Within GGA-PBE, CrFeHgZn (P4mm, No. 99) (at a pressure of 6 GPa) (remark: not the ground state) is found to have a computed band gap of 0.0 eV.
Within SCAN, Li2NbBiO6 (R-3, No. 148) (+1.5% biaxial strain parallel to (0001)) is found to have a computed band gap of 1.5 eV.
Fe2Si5 (P4/mmm, No. 123) (-3% biaxial strain parallel to (001)) was studied in GGA-PBE, where its computed band gap equals 0.0 eV.
A 2D form of Ge2SeTe (in-plane uniaxial ε = +1%, ⊥ shortest lattice translation) was studied in PBE0@PBE, where its computed band gap equals 1.6 eV.